* loellingite FeAs2, -3% [100] uniaxial strain: DFT-PBEsol maximum first-shell bond length around arsenic 2.472 Å, average transverse strain 0.862 %